Calculated properties

[r2SCAN on r2SCAN+rVV10 geometries] bare C54-TiSi2(001), surface Ti atom (bonded to 6 Si, and to O and C of the adsorbate; level with the adsorbate-free surface's top heavy atom) beside reacted CoCp(CO)2 (split into C5H5Co (on Si and Ti), CO (on Ti) and CO (on Si and Ti)), coverage 0.64 per nm² (remark: the thin slab distorts; the surface is metastable, as it has a lower form; other products may be lower): Bader charge of Ti (ground state) = 1.41 e, Bader charge of Ti (with the core hole, counting its charge) = 1.00 e
[r2SCAN on r2SCAN+rVV10 geometries] hydroxylated anatase TiO2(001) slab with 4.7 terminally bound OH per nm² of surface, Ti atom (in Cl2HOTi; bonded to O and 2 Cl, and to 2 O of the surface) of the adsorbed product of the step O-TiCl3* + H2O → O-TiCl2(OH)* + HCl (earlier: TiCl4 binds at O-H and loses Cl as HCl), coverage 0.78 × 10¹⁴ cm⁻² (remark: the real surface's full reconstruction is left out; the product may have lower forms): Bader charge of Ti (ground state) = 2.18 e
[r2SCAN on r2SCAN+rVV10 geometries] pristine TiN(100), surface Ti atom (bonded to 5 N, and to O of the adsorbate; 0.1 Å below the adsorbate-free surface's top heavy atom) beside intact adsorbed MeOH, coverage 0.86 × 10¹⁴ cm⁻²: Bader charge of Ti (ground state) = 1.87 e, Bader charge of Ti (with the core hole, counting its charge) = 1.49 e